First-principles data

Q: What does transition-state theory on r²SCAN+rVV10 (no better than guessing on published processes) give for the initial uptake of tricarbonyl(1,3-cyclohexadiene)ruthenium after the inhibitor bis(dimethylamino)dimethylsilane (100 Pa; a layer with a one-molecule gap in each cell wherever it stays, which leaves SiOCH with none) on adsorbate-free Ru(0001) against model SiOCH (methylated a-SiO$_{2}$, 2.8 Si-bound CH$_{3}$ and 1.4 OH per square nanometre) (P$_{prec}$ = 10 Pa) (remark: this method missed its lab check on sticking probabilities; first steps on ideal surfaces, not a film's selectivity; one patch of a glass that a learned potential made; the limits are for a further step that takes 1 s or no time; the slab may have a lower form; this approach missed its lab check on selectivity; uptake on Ru(0001) may be too high)?
A: The lower bound on log10 of the ratio of uptake rates, Ru(0001) to SiOCH, at 150 °C is 14.6, the lower bound on log10 of the ratio of uptake rates, Ru(0001) to SiOCH, at 250 °C is 13.1, the lower bound on log10 of the ratio of uptake rates, Ru(0001) to SiOCH, at 350 °C is 12.0, the upper bound on log10 of the uptake-rate ratio, Ru(0001) to SiOCH, at 150 °C is 15.6, the upper bound on log10 of the uptake-rate ratio, Ru(0001) to SiOCH, at 250 °C is 15.1 and the upper bound on log10 of the uptake-rate ratio, Ru(0001) to SiOCH, at 350 °C is 13.5.